At the ωB97M-V without VV10//ωB97X-D3(BJ) level, gaseous SeCl(NEt2) (name: chloro(diethylamido)selenium) (remark: not checked against measurements) shows a mean static electronic polarisability of 15.3 Å^3.